K3B6O10Cl (space group R3m, #160), substitutional Cs on the K site, site fraction 1/9
functional: LDA
calculated maximum gap around the Fermi energy: 5.080 eV
calculated HOMO-LUMO energy gap ΔE_HL: 5.080 eV

MgC2 (space group P4_2/mnm, #136), substitutional Se on the C site, site fraction 1/32
functional: DD-r2SCANH
remark: doubtful
calculated maximum gap around the Fermi energy: 2.320 eV

TaPO5 (space group P4/nmm), neutral P vacancy, 28-atom cell
functional: DD-RSH-CAM
remark: doubtful: differences from other cells or methods may come from unequal k-meshes, smearings or other settings
highest spin moment of any atom: 1.173 Bohr magnetons

RuRhAlSi (space group F-43m, #216), neutral Ru on the Al site, 32-atom supercell
functional: vdW-DF-cx
density of states within about 0.4 eV of the Fermi energy: 0.484 states/eV per atom

Pd8Au2Te (space group C2/m, #12)
functional: r²SCAN
average volume per atom: 15.9 Å3/atom

In2Te (space group Cmcm, #63), (100) slab, 8.7 Å thick film
functional: HSE12s
calculated band gap: 0.00 eV

2H-VS2, sheet, thickness 1 layer
functional: r2SCAN+rVV10
highest spin moment of any atom: 1.033 Bohr magnetons

In4SbSe3 (space group I4/mmm, #139), neutral In monovacancy (next to 2 Sb and 4 Se), 32-atom supercell
functional: r²SCAN
density of states within about 0.4 eV of the Fermi energy: 0.289 states/eV per atom

BaRuCoO5 (space group C2/c, #15)
functional: r²SCAN
remark: doubtful
a: 6.769 Å
unit cell dimension b: 9.433 Å
c-axis lattice parameter: 7.363 Å

Ba3Mg2Zn (space group P4/mmm, #123), substitutional Cd on the Zn site, site fraction 1/4
functional: PBEsol
density of states within about 0.4 eV of the Fermi energy: 0.913 states/eV per atom

MgLu2TiO6 (space group P2_1/c, #14), substitutional Fe on the Ti site, site fraction 1/4
functional: r²SCAN
calculated HOMO-LUMO energy gap ΔE_HL: 0.892 eV

Ag2ZnSnS3Te (space group P1, #1), substitutional Se on the S site (site 2 of 2), site fraction 1/15
functional: mBEEF
remark: doubtful: it includes the strain energy of another functional's geometry
ΔE_sub: 0.11 eV

Sc3Ga3Al2N8 (space group P-4, #81), neutral Ga on the Sc site (site 1 of 2), 32-atom supercell
functional: HSE06
calculated maximum gap around the Fermi energy: 4.063 eV
calculated HOMO-LUMO energy gap ΔE_HL: 4.063 eV

BaCaZn2Ge2 (space group P-3m1)
functional: PET-OMAD-S (machine-learned potential)
elastic stiffness coefficient c44: 34.22 GPa
Poisson's ratio ν_H in the Hill approximation: 0.199
v_L (polycrystal): 4.177 km s⁻¹
transverse elastic wave velocity in the polycrystal: 2.561 km s⁻¹
θ_D from the mean sound velocity: 293.7 K

BaMg2Ti2O7 (space group Cmm2, #35)
functional: PBEsol
heat of formation: -3.01 eV per atom

TiCu4 (space group I4/m), (100) surface, 5.8 Å film
functional: HSE06
density of states within about 0.2 eV of the Fermi energy: 0.632 states/eV per atom